Simulation summary

| crystal | space group | case | functional | remark | result | measured |
|---|---|---|---|---|---|---|
| zinc-blende cadmium selenide | F-43m | uniaxially strained by +2% along [110], zero transverse strain | r2SCAN | - | energy relative to the unstrained cell 2.305 meV/atom; uniaxial stress, positive in tension 1.511 GPa | - |
| orthorhombic Mg₃Ni₂Pd₄Sb₃ | Imm2 | - | MACE-MPA-0 (machine-learned potential) | - | energy of formation -0.47 eV per atom | - |
| monoclinic ZrTiWSi₆ | P2 | - | AM05 | - | density of states within about 0.2 eV of the Fermi level 0.258 states/eV per atom | - |
| triclinic Li₂Ca₂BrCl₅ | P1 | - | HSE06 | - | mean electron mass 0.41 electron masses | - |
| orthorhombic La₂CuZnSi₂ | Amm2 | - | HSE06 | - | theoretical band gap 0.00 eV | - |
| cubic Sc₂AgIn | Fm-3m | - | PBEsol | - | volume 20.6 Å³ per atom | - |
| PbCl4 | I-42m | at 6 GPa | PET-OMat-S+D3(BJ) (machine-learned potential) | without LO-TO splitting | top optical phonon 350 cm⁻¹ | - |
| rhombohedral Mg₂Hg₂S₃Se | R3m | - | r2SCAN | - | mean electron mass 0.12 electron masses | - |
| BeZn4S5 | I-4m2 | -1.2% biaxial strain in the (001) plane | PBEsol | without LO-TO splitting | top optical phonon 572 cm⁻¹ | - |
| B5N3PAs | Imm2 | - | PET-OMAD-S (machine-learned potential) | - | bulk modulus 246 GPa | - |
| ilmenite TiFeO₃ | R-3 | - | PBEsol | - | energy of formation -2.27 eV per atom | formation enthalpy = -295.55 kcal/mol (298 K) |
| tetragonal CdZr₂Al | P4/mmm | - | r2SCAN | - | volume 20.2 Å³ per atom | - |